Calculations on an atomically thin sheet of Mo2 S6 Ta1 with r2SCAN meta-GGA yield a near-Fermi-level density of states (DOS, window half-width ≈ 0.4 eV) of 0.283 states/eV per atom.
Calculations on a (11-20)-oriented film of Al1 Au1 Ti1 (~9 Å thick, outermost Al replaced by In) with HSE06 hybrid DFT yield a computed band-gap energy of 0.00 eV.
With HSE06 hybrid DFT, we obtain for Ag2 Ge1 Se3 Te1 Zn1 (No. 38) (remark: doubtful: it includes the strain energy of another functional's geometry) an E_form of -0.32 eV atom⁻¹.
With r2SCAN meta-GGA, we obtain for a gallium dopant on an aluminum site (next to 6 Ni) in Al9 Cu2 Ni2 Pt2 (No. 164) (1/27 substitution) a near-Fermi-level density of states (DOS, window half-width ≈ 0.4 eV) of 0.197 states/eV per atom.
With BEEF-vdW, we obtain for CaPd2GeP (Fmm2) a near-Fermi-level density of states (DOS, window half-width ≈ 0.4 eV) of 0.464 states/eV per atom.
With r2SCAN meta-GGA, we obtain for As2 Ga2 In1 Sb1 (No. 8) an average volume per atom of 26.5 A^3/atom.
Calculations on a sulfur dopant on an oxygen site in Ba2 I1 Na1 O6 (No. 139) (1/18 substitution) with SevenNet-l3i5+D3(BJ) (machine-learned potential) yield an energy of substitution of 2.67 eV.
With DFT (PBEsol), we obtain for the (010) surface of Cu3Nb2O8 (P-1) (14.4 Å film) (remark: not the ground state) a magnetic moment of 0.12 μ_B/atom.
With CAM-B3LYP, we obtain for Al4 As8 Ga3 In1 (No. 5) a computed widest band gap in the vicinity of the Fermi level of 4.162 eV and a computed energy separation between the highest filled and lowest empty states of 4.162 eV.
With r2SCAN+rVV10, we obtain for the (11-20) face of Hg1 S1 Te4 Zn4 (No. 160) (6.4 Å thin film) an IP of 5.52 eV.
Calculations on a neutral Rh-on-Sn antisite in Sc5Rh4Sn (P4/mmm) (40-atom cell, from the pure elements) with SOGGA (remark: doubtful: it includes the strain energy of another functional's geometry) yield a defect formation energy of 0.43 eV.
Calculations on the (11-20) face of Co2 Ir1 (No. 187) (7.8 Å thin film) with SevenNet-l3i5 (machine-learned potential) (remark: not the ground state) yield a surface energy of 2.63 J m⁻².